SrSiNb2O8 (C2/m, no. 12) by SevenNet-0 (machine-learned potential) (remark: without LO-TO splitting) => maximum zone-center phonon frequency (no LO-TO splitting) 917 cm-1
WNbS2Se2 (P-6m2, no. 187) by HSE06+D3(BJ) => formation energy -0.93 eV per atom
CsAuF6 (R-3m, no. 166), -0.5% (0001) biaxial strain by SCAN+rVV10 => mean atomic volume 17.3 Å³ per atom
InAl2P2Sb (I-4m2, no. 119) by r2SCAN (remark: without LO-TO splitting) => maximum zone-center phonon frequency (no LO-TO splitting) 404 cm-1
Cd6SeTe5 (R3, no. 146) by PBEsol (remark: doubtful) => total (electronic + ionic) dielectric constant 11.5
ordered In0.25Al0.75N (P3m1, no. 156), +2.4% (0001) biaxial strain by WC => mean atomic volume 12.2 Å³ per atom
KHBrI (Pm, no. 6) by PBEsol => directional harmonic mean hole mass ⟨1/mh*⟩⁻¹ 0.618 m0, polycrystalline shear modulus in the Voigt-Reuss-Hill approximation 2.49 GPa, Hill Young's modulus EH 6.63 GPa, Poisson's ratio (Voigt–Reuss–Hill average) 0.330, polycrystalline longitudinal elastic wave velocity vl 1.887 km/s
PdPt5Fe2 (I4/mmm) by PET-OMat-S (machine-learned potential) (remark: not the ground state) => compression modulus 195 GPa
CaAg5In (I-4m2, no. 119) by r2SCAN => lattice constant a 7.172 angstrom, cell length c 5.494 angstrom, crystal density 8.159 g/cm³, mean nearest-neighbour (NN) spacing 2.818 angstrom
MoZr2TiN4 (Pmm2) by r2SCAN+SOC (remark: doubtful: it includes the strain energy of another functional's geometry) => formation energy -1.49 eV per atom
SrCa4CdS6 (C2/m, no. 12) by HISS+SOC => computed direct band gap 4.283 eV, directional harmonic mean hole mass ⟨1/mh*⟩⁻¹ 0.637 m0
CaBiAsO6 (P312, no. 149) by RPA@r2SCAN => formation energy -1.73 eV per atom